Calculated properties

VZr2CrN4 (No. 166), (01-15)-oriented surface
functional: r2SCAN meta-GGA
vacuum work function: 3.02 eV

NbCuCs2Te4 (No. 5), neutral vacant copper site (VCu)
functional: r2SCAN meta-GGA
total magnetic moment difference (cell with one vacancy minus perfect cell): 0.00 Bohr magnetons

CsMg2(BF4)5 (P-1)
functional: r2SCAN meta-GGA
incompressibility: 6 GPa

MoV6Se11S3 (No. 146)
functional: HSE06 hybrid DFT
calculated smallest direct gap: 0.90 eV

Ta4Ba3O12 (No. 229)
functional: r2SCAN meta-GGA
modulus of elasticity in shear: 121 GPa
tensile modulus: 302 GPa

Pb13In2Ca5 (No. 83), (131)-oriented surface
functional: r2SCAN meta-GGA
vacuum work function: 3.62 eV

Au8Ag7As (No. 139)
functional: r2SCAN meta-GGA
ρ_calc: 14.27 g/cc
energy relative to competing phases: 52 meV/atom
cohesion energy: 3.17 eV per atom
D(EF): 0.29 per eV per atom

CuAu2TaS4 (P-42m)
functional: HSE06 hybrid DFT
calculated smallest direct gap: 2.33 eV
calculated band gap in the presence of spin-orbit coupling: 1.55 eV